[LAK] hauerite (MnS2) in Pa-3 (remark: in its own antiferromagnetic order): net spin moment = 0.00 Bohr magnetons per atom